Relaxed structures from a DFT study of interstitial H at the Sb core of the 90° Shockley partial in GaSb (F-43m)

They can include metastable forms and reference structures, such as a clean host or a free molecule. Learned potentials proposed many of the starting structures, and made any amorphous part.

The defect in the dipole's cell (Ga288HSb288, charge +3), relaxed in r2SCAN:
577
Lattice="21.2393 -21.3152 0.0118 23.7565 21.3152 -0.032 0 0 17.3492" pbc="T T T"
Ga 24.591 -17.304 0.007
Sb 24.479 -14.646 0.006
Ga 19.474 -13.75 0.008
Ga 26.946 -13.714 0.001
Sb 11.882 -11.102 0.014
Sb 19.439 -11.085 0.007
Sb 26.916 -11.072 0.003
Ga 21.946 -10.204 0.005
Sb 29.431 -7.564 0.007
Sb 21.983 -7.542 0.01
Ga 24.49 -6.652 0.008
Ga 31.924 -6.704 0.023
Ga 9.313 -6.626 0.011
Ga 16.979 -6.648 0
Sb 31.971 -4.056 0.023
Sb 9.219 -3.954 0.015
Sb 17.104 -3.982 -0.002
Sb 24.616 -3.991 0.014
Ga 4.158 -3.102 0.011
Ga 19.654 -3.108 0.006
Ga 27.129 -3.1 0.011
Sb 20.016 -0.459 0.011
Ga 1.237 0.455 0.02
Ga 22.535 0.453 0.007
Sb 22.86 3.102 0.005
Sb 38.347 3.055 -0.017
Sb 15.522 3.226 0.003
Ga 33.074 3.915 0.037
Ga 25.388 4.006 0.006
Ga 40.841 4.013 -0.022
Ga 17.999 4.056 0
Sb 33.097 6.606 0.003
Sb 18.077 6.688 0.008
Sb 25.509 6.666 0.002
Ga 28.034 7.542 0.006
Ga 35.629 7.515 -0.016
Ga 20.562 7.569 -0.003
Sb 13.126 10.185 -0.003
Sb 20.586 10.216 0
Sb 28.071 10.211 -0.003
Ga 15.623 11.02 0.01
Ga 23.075 11.113 -0.01
Ga 30.59 11.093 0.005
Sb 15.606 13.649 0.035
Sb 23.035 13.77 -0.016
Sb 30.563 13.768 -0.011
Ga 25.529 14.659 -0.017
Sb 25.417 17.319 -0.027
Ga 34.477 -3.281 0.145
Sb 3.778 -0.443 0.088
Ga 8.595 0.432 0.074
Ga 14.944 0.665 0.33
Sb 35.012 -0.695 0.569
Ga 12.656 0.653 1.332
Sb 37.653 -0.662 1.876
Sb 13.226 -3.863 2.007
Sb 11.877 3.15 2.028
Ga 13.172 -6.559 2.095
Ga 38.013 -3.278 2.149
Ga 15.85 -3.051 2.143
Ga 26.324 0.448 2.146
Ga 42.527 0.472 2.123
Ga 36.931 3.845 2.149
Ga 7.029 4.06 2.119
Ga 14.291 4.138 2.134
Sb 36.883 6.559 2.145
Ga 9.415 7.585 2.106
Sb 21.661 17.293 2.139
Ga 24.132 18.197 2.139
Sb 23.788 20.857 2.144
Sb 18.382 -18.194 2.169
Ga 20.871 -17.291 2.175
Sb 20.743 -14.637 2.173
Sb 28.182 -14.616 2.154
Ga 15.65 -13.801 2.172
Ga 23.235 -13.751 2.171
Sb 15.648 -11.11 2.166
Sb 23.197 -11.094 2.172
Sb 30.628 -11.099 2.158
Ga 33.122 -10.273 2.171
Ga 10.625 -10.174 2.187
Ga 18.169 -10.21 2.177
Ga 25.686 -10.196 2.174
Sb 33.112 -7.644 2.188
Sb 10.636 -7.472 2.175
Sb 18.211 -7.534 2.185
Sb 25.72 -7.543 2.177
Ga 35.61 -6.863 2.233
Ga 20.738 -6.656 2.179
Ga 28.215 -6.662 2.172
Sb 5.46 -3.967 2.189
Sb 20.871 -3.99 2.19
Sb 28.322 -4.005 2.183
Ga 23.4 -3.092 2.181
Ga 30.826 -3.141 2.201
Ga 7.97 -3.026 2.224
Sb 31.087 -0.48 2.196
Sb 16.405 -0.43 2.243
Sb 23.755 -0.443 2.174
Ga 18.895 0.445 2.203
Ga 5.081 0.462 2.24
Sb 34.28 3.018 2.248
Sb 4.591 3.107 2.165
Sb 19.151 3.101 2.173
Sb 26.646 3.101 2.164
Ga 21.649 4.003 2.17
Ga 29.22 3.952 2.18
Sb 29.302 6.632 2.166
Sb 21.772 6.659 2.169
Sb 14.356 6.751 2.174
Ga 31.846 7.495 2.195
Ga 16.855 7.556 2.174
Ga 24.273 7.563 2.167
Sb 16.865 10.189 2.188
Sb 24.314 10.224 2.163
Sb 31.871 10.193 2.17
Ga 19.342 11.089 2.167
Ga 26.822 11.115 2.162
Sb 19.301 13.737 2.162
Sb 26.796 13.782 2.155
Ga 21.777 14.639 2.153
Ga 29.306 14.679 2.161
Sb 35.59 -4.25 2.305
Sb 7.669 -0.361 2.407
Ga 33.546 0.449 2.418
H 36.062 -0.733 3.927
Sb 12.666 -0.379 3.866
Ga 12.063 -2.984 4.224
Sb 41.266 -0.463 4.239
Ga 38.695 0.431 4.176
Ga 10.673 4.095 4.223
Sb 22.123 -18.198 4.343
Ga 24.599 -17.298 4.345
Sb 16.962 -14.655 4.336
Sb 24.475 -14.647 4.341
Ga 19.47 -13.761 4.339
Ga 26.953 -13.757 4.336
Sb 11.881 -11.119 4.348
Sb 19.441 -11.098 4.339
Sb 26.908 -11.109 4.341
Ga 14.39 -10.17 4.325
Ga 21.948 -10.212 4.339
Ga 29.39 -10.237 4.328
Sb 21.99 -7.551 4.342
Sb 29.394 -7.601 4.346
Sb 14.41 -7.472 4.301
Ga 24.492 -6.65 4.342
Ga 16.953 -6.614 4.349
Sb 24.624 -3.995 4.344
Ga 4.126 -3.115 4.345
Ga 19.617 -3.088 4.349
Sb 3.76 -0.454 4.344
Ga 1.251 0.464 4.321
Sb 15.443 3.1 4.283
Sb 22.871 3.103 4.336
Sb 38.311 3.075 4.306
Sb 8.199 3.227 4.32
Ga 17.93 3.983 4.333
Ga 25.402 4.001 4.331
Ga 40.829 3.997 4.298
Sb 18.047 6.637 4.344
Sb 10.657 6.728 4.263
Sb 25.522 6.668 4.33
Ga 20.537 7.535 4.333
Ga 35.627 7.491 4.327
Ga 13.131 7.596 4.338
Ga 28.048 7.556 4.327
Sb 13.125 10.221 4.346
Sb 20.573 10.188 4.332
Sb 28.094 10.232 4.324
Ga 23.061 11.096 4.33
Ga 30.618 11.135 4.33
Sb 23.023 13.754 4.324
Sb 30.625 13.827 4.321
Ga 18.063 14.601 4.337
Ga 25.516 14.645 4.32
Sb 25.393 17.304 4.311
Ga 20.421 18.199 4.303
Ga 31.883 -6.778 4.353
Ga 9.391 -6.511 4.352
Sb 31.865 -4.153 4.396
Sb 39.224 -4.065 4.352
Sb 17.046 -3.938 4.361
Sb 9.409 -3.796 4.354
Ga 27.132 -3.099 4.355
Sb 27.465 -0.455 4.35
Sb 19.983 -0.439 4.424
Ga 15.148 0.427 4.391
Ga 22.531 0.451 4.361
Sb 30.436 3.038 4.376
Ga 33.039 3.874 4.44
Sb 33.094 6.577 4.391
Ga 15.629 11.03 4.362
Sb 15.612 13.656 4.394
Ga 34.332 -3.381 4.458
Ga 30.007 0.379 4.472
Sb 34.463 -0.746 4.601
Ga 8.781 0.656 4.672
Ga 11.065 0.641 5.687
Ga 42.507 0.457 6.419
Sb 11.828 3.129 6.376
Ga 9.425 7.575 6.445
Sb 18.356 -18.204 6.505
Ga 20.851 -17.304 6.51
Sb 20.733 -14.646 6.512
Sb 28.183 -14.607 6.522
Ga 15.688 -13.76 6.504
Ga 23.227 -13.76 6.511
Sb 15.665 -11.084 6.491
Sb 23.188 -11.101 6.512
Sb 30.636 -11.1 6.495
Ga 10.624 -10.182 6.515
Ga 18.184 -10.204 6.505
Ga 25.677 -10.203 6.504
Ga 33.122 -10.243 6.521
Sb 25.709 -7.551 6.515
Sb 33.117 -7.613 6.534
Sb 10.635 -7.481 6.516
Sb 18.223 -7.537 6.502
Ga 20.745 -6.66 6.505
Ga 28.202 -6.672 6.514
Ga 13.166 -6.564 6.487
Sb 5.435 -3.999 6.503
Sb 20.876 -3.999 6.505
Sb 28.298 -4.027 6.532
Sb 13.215 -3.866 6.474
Ga 7.934 -3.052 6.503
Ga 23.402 -3.101 6.507
Ga 30.753 -3.06 6.535
Ga 37.979 -3.148 6.502
Ga 15.806 -3.017 6.55
Sb 23.741 -0.452 6.517
Sb 31.413 -0.521 6.514
Sb 37.743 -0.481 6.454
Ga 4.86 0.46 6.547
Ga 26.251 0.463 6.501
Sb 4.59 3.122 6.504
Sb 19.129 3.087 6.508
Sb 26.622 3.11 6.509
Ga 37.009 3.947 6.513
Ga 14.31 4.003 6.464
Ga 21.641 3.986 6.498
Ga 29.18 3.998 6.512
Ga 7.04 4.071 6.515
Sb 21.767 6.648 6.503
Sb 36.938 6.626 6.494
Sb 14.338 6.653 6.489
Sb 29.282 6.663 6.507
Ga 16.827 7.523 6.509
Ga 24.273 7.547 6.497
Ga 31.822 7.528 6.53
Sb 16.855 10.164 6.529
Sb 24.312 10.209 6.496
Sb 31.863 10.214 6.506
Ga 19.338 11.061 6.499
Ga 26.82 11.097 6.493
Sb 19.309 13.707 6.491
Sb 26.786 13.762 6.486
Ga 21.776 14.644 6.489
Ga 29.294 14.651 6.484
Sb 21.665 17.304 6.478
Ga 24.138 18.208 6.481
Sb 23.814 20.872 6.461
Ga 35.61 -6.799 6.571
Sb 35.585 -4.172 6.621
Sb 7.338 -0.432 6.606
Ga 18.669 0.445 6.581
Sb 34.483 3.01 6.603
Sb 16.069 -0.354 6.734
Ga 35.231 0.434 6.86
Sb 11.061 -0.414 8.2
Ga 11.726 -3.014 8.55
Ga 29.987 0.39 8.517
Sb 14.439 -7.52 8.636
Sb 39.217 -4.102 8.643
Sb 41.417 -0.469 8.632
Ga 38.943 0.44 8.579
Ga 10.688 4.08 8.556
Sb 10.648 6.71 8.615
Ga 13.134 7.552 8.649
Sb 25.419 17.318 8.648
Sb 22.116 -18.202 8.68
Ga 24.592 -17.304 8.681
Sb 16.966 -14.64 8.678
Sb 24.48 -14.646 8.68
Ga 19.473 -13.751 8.682
Ga 26.946 -13.714 8.675
Sb 11.876 -11.112 8.687
Sb 19.436 -11.088 8.681
Sb 26.915 -11.072 8.677
Ga 14.397 -10.205 8.663
Ga 21.942 -10.207 8.679
Ga 29.408 -10.211 8.661
Sb 29.428 -7.566 8.68
Sb 21.976 -7.546 8.684
Ga 16.975 -6.652 8.673
Ga 24.48 -6.656 8.681
Ga 31.917 -6.701 8.697
Ga 9.313 -6.626 8.684
Sb 31.946 -4.057 8.691
Sb 9.22 -3.954 8.688
Sb 17.099 -3.985 8.67
Sb 24.596 -3.998 8.69
Ga 4.159 -3.101 8.686
Ga 19.649 -3.112 8.676
Ga 27.099 -3.098 8.68
Sb 20.004 -0.462 8.678
Sb 27.441 -0.454 8.664
Ga 8.595 0.433 8.747
Ga 1.243 0.456 8.699
Ga 22.518 0.454 8.664
Sb 30.425 3.043 8.661
Sb 8.264 3.112 8.656
Sb 22.856 3.102 8.675
Sb 38.346 3.057 8.671
Sb 15.523 3.225 8.676
Ga 33.034 3.862 8.719
Ga 25.385 4.004 8.673
Ga 40.839 4.016 8.655
Ga 18.001 4.053 8.672
Sb 33.088 6.57 8.683
Sb 18.078 6.686 8.681
Sb 25.508 6.665 8.674
Ga 28.032 7.546 8.677
Ga 35.615 7.501 8.657
Ga 20.564 7.566 8.67
Sb 13.13 10.183 8.662
Sb 20.587 10.213 8.673
Sb 28.07 10.213 8.67
Ga 15.619 11.04 8.694
Ga 23.076 11.111 8.663
Ga 30.591 11.091 8.677
Sb 15.597 13.675 8.731
Sb 23.036 13.768 8.658
Sb 30.563 13.767 8.662
Ga 18.068 14.573 8.653
Ga 25.53 14.658 8.656
Ga 20.414 18.178 8.651
Ga 34.446 -3.288 8.831
Sb 3.782 -0.443 8.764
Ga 14.948 0.663 9.001
Sb 34.945 -0.706 9.303
Ga 12.659 0.652 10.005
Sb 37.598 -0.663 10.564
Sb 13.226 -3.864 10.681
Sb 11.879 3.149 10.701
Sb 18.387 -18.193 10.843
Ga 20.874 -17.291 10.849
Sb 20.744 -14.637 10.847
Sb 28.183 -14.617 10.827
Ga 15.646 -13.803 10.847
Ga 23.235 -13.752 10.845
Sb 15.644 -11.112 10.841
Sb 23.194 -11.096 10.845
Sb 30.63 -11.103 10.829
Ga 33.129 -10.289 10.838
Ga 25.682 -10.2 10.847
Sb 33.119 -7.664 10.845
Sb 10.635 -7.472 10.848
Sb 25.712 -7.548 10.85
Ga 28.207 -6.669 10.842
Ga 13.171 -6.56 10.769
Sb 28.302 -4.014 10.846
Ga 38.006 -3.271 10.825
Ga 15.85 -3.052 10.817
Sb 31.033 -0.484 10.786
Ga 26.215 0.462 10.817
Ga 42.544 0.474 10.811
Sb 4.592 3.106 10.839
Sb 19.151 3.098 10.847
Sb 26.624 3.105 10.843
Ga 36.922 3.848 10.827
Ga 21.649 4 10.844
Ga 29.2 3.967 10.84
Ga 7.03 4.059 10.793
Ga 14.293 4.136 10.807
Sb 29.292 6.641 10.843
Sb 36.876 6.56 10.82
Sb 21.772 6.657 10.843
Sb 14.357 6.75 10.847
Ga 9.416 7.582 10.778
Ga 16.856 7.553 10.847
Ga 24.273 7.561 10.84
Sb 24.315 10.223 10.837
Sb 31.87 10.19 10.843
Ga 19.345 11.084 10.841
Ga 26.821 11.116 10.836
Sb 19.306 13.731 10.836
Sb 26.797 13.782 10.829
Ga 21.781 14.635 10.829
Ga 29.307 14.679 10.834
Sb 21.667 17.289 10.816
Ga 24.137 18.195 10.815
Sb 23.8 20.856 10.826
Ga 10.623 -10.174 10.859
Ga 18.165 -10.213 10.851
Sb 18.205 -7.537 10.86
Ga 35.596 -6.821 10.935
Ga 20.73 -6.661 10.853
Sb 5.462 -3.967 10.862
Sb 20.855 -3.996 10.866
Ga 23.379 -3.097 10.853
Ga 30.799 -3.145 10.867
Ga 7.972 -3.027 10.898
Sb 16.405 -0.43 10.919
Sb 23.683 -0.443 10.858
Ga 18.896 0.442 10.878
Ga 5.086 0.462 10.915
Sb 34.275 2.989 10.938
Ga 31.841 7.49 10.863
Sb 16.867 10.186 10.86
Sb 35.565 -4.192 11.019
Sb 7.673 -0.361 11.081
Ga 33.5 0.425 11.219
Sb 12.668 -0.379 12.541
Ga 38.667 0.444 12.825
Ga 12.065 -2.984 12.899
Sb 41.244 -0.465 12.9
Ga 29.872 0.43 12.946
Ga 10.674 4.093 12.897
Sb 10.656 6.726 12.937
Sb 22.124 -18.199 13.017
Ga 24.6 -17.301 13.02
Sb 16.963 -14.652 13.009
Sb 24.473 -14.651 13.015
Ga 19.472 -13.761 13.013
Ga 26.951 -13.765 13.01
Sb 11.879 -11.113 13.021
Sb 19.44 -11.098 13.014
Sb 26.902 -11.119 13.013
Ga 29.385 -10.256 13
Ga 14.389 -10.168 13
Ga 21.946 -10.214 13.013
Sb 21.984 -7.553 13.016
Sb 29.382 -7.623 13.012
Sb 14.408 -7.471 12.976
Ga 31.882 -6.852 13.012
Ga 24.485 -6.656 13.014
Ga 16.951 -6.614 13.025
Ga 9.392 -6.51 13.026
Sb 31.876 -4.236 13.011
Sb 39.227 -4.074 13.016
Sb 24.606 -3.999 13.016
Sb 17.041 -3.938 13.039
Sb 9.41 -3.795 13.029
Ga 4.129 -3.116 13.019
Ga 19.611 -3.09 13.029
Ga 27.112 -3.108 13.01
Sb 3.767 -0.454 13.02
Sb 27.374 -0.453 13.003
Ga 1.262 0.464 12.998
Sb 15.443 3.1 12.959
Sb 22.863 3.104 13.017
Sb 30.427 3.055 13.036
Sb 38.318 3.087 12.974
Sb 8.199 3.225 12.995
Ga 17.931 3.978 13.007
Ga 25.391 4.01 13.007
Ga 40.837 4.002 12.969
Sb 18.048 6.631 13.015
Sb 25.518 6.674 13.008
Ga 20.538 7.532 13.008
Ga 35.624 7.499 12.999
Ga 13.132 7.59 13.012
Ga 28.043 7.564 13.003
Sb 13.125 10.215 13.02
Sb 20.575 10.184 13.006
Sb 28.093 10.237 13.001
Ga 15.629 11.023 13.032
Ga 23.063 11.093 13.005
Ga 30.618 11.138 13.001
Sb 23.027 13.751 12.998
Sb 30.625 13.829 12.995
Ga 18.067 14.593 13.009
Ga 25.518 14.643 12.995
Sb 25.398 17.302 12.986
Ga 20.42 18.198 12.974
Sb 19.967 -0.439 13.112
Ga 15.15 0.426 13.068
Ga 22.507 0.454 13.057
Ga 33.052 3.883 13.116
Sb 33.089 6.583 13.064
Sb 15.616 13.65 13.065
Ga 34.292 -3.303 13.184
Ga 8.783 0.656 13.347
Sb 33.792 -0.707 13.679
Ga 11.066 0.641 14.363
Sb 31.166 -0.669 14.968
Sb 37.692 -0.509 15.052
Ga 42.5 0.456 15.078
Sb 11.828 3.129 15.052
Ga 14.309 4.003 15.14
Ga 9.424 7.57 15.12
Sb 21.667 17.304 15.149
Sb 23.809 20.872 15.127
Sb 18.358 -18.205 15.176
Ga 20.853 -17.306 15.183
Sb 20.731 -14.648 15.186
Sb 28.181 -14.61 15.197
Ga 23.226 -13.765 15.186
Ga 15.698 -13.749 15.178
Sb 15.67 -11.075 15.165
Sb 23.184 -11.106 15.186
Sb 30.633 -11.106 15.17
Ga 33.122 -10.257 15.198
Ga 10.625 -10.177 15.19
Ga 18.188 -10.199 15.18
Ga 25.672 -10.216 15.178
Sb 25.697 -7.566 15.187
Sb 33.116 -7.63 15.209
Sb 10.635 -7.478 15.191
Sb 18.226 -7.533 15.177
Ga 35.607 -6.816 15.234
Ga 20.748 -6.658 15.182
Ga 28.192 -6.71 15.183
Ga 13.167 -6.562 15.163
Sb 28.257 -4.066 15.19
Sb 5.436 -3.999 15.179
Sb 20.878 -3.997 15.183
Sb 13.214 -3.865 15.151
Ga 30.749 -3.27 15.163
Ga 37.971 -3.175 15.162
Ga 7.934 -3.052 15.178
Ga 23.404 -3.099 15.186
Ga 15.805 -3.016 15.228
Sb 23.745 -0.45 15.204
Ga 4.863 0.459 15.224
Ga 26.255 0.473 15.191
Sb 4.59 3.12 15.18
Sb 19.127 3.088 15.188
Sb 26.617 3.118 15.185
Ga 21.638 3.988 15.179
Ga 29.172 3.999 15.176
Ga 37.035 3.98 15.18
Ga 7.04 4.069 15.191
Sb 21.765 6.65 15.181
Sb 14.336 6.654 15.166
Sb 29.282 6.665 15.18
Sb 36.947 6.65 15.164
Ga 16.828 7.514 15.18
Ga 24.271 7.549 15.176
Ga 31.82 7.541 15.199
Sb 16.859 10.153 15.196
Sb 24.312 10.211 15.174
Sb 31.861 10.223 15.179
Ga 19.34 11.058 15.172
Ga 26.82 11.098 15.171
Sb 19.313 13.704 15.164
Sb 26.786 13.763 15.164
Ga 21.778 14.644 15.162
Ga 29.294 14.651 15.159
Ga 24.139 18.208 15.152
Sb 35.578 -4.188 15.285
Sb 7.34 -0.433 15.282
Ga 18.665 0.446 15.268
Sb 34.517 3.05 15.278
Sb 16.067 -0.353 15.415
Ga 35.258 0.472 15.526
Sb 11.061 -0.414 16.876
Ga 11.725 -3.014 17.226
Ga 38.915 0.431 17.18
Ga 10.687 4.08 17.231
Ga 14.402 -10.198 17.339
Ga 29.41 -10.21 17.337
Sb 14.443 -7.515 17.312
Sb 39.218 -4.103 17.31
Sb 27.552 -0.457 17.292
Sb 41.399 -0.468 17.284
Ga 30.138 0.442 17.272
Sb 8.263 3.112 17.332
Sb 30.473 3.089 17.318
Sb 10.646 6.71 17.292
Ga 13.131 7.554 17.328
Ga 18.068 14.571 17.322
Ga 20.414 18.181 17.318
Sb 22.115 -18.202 17.355
Sb 16.967 -14.64 17.352
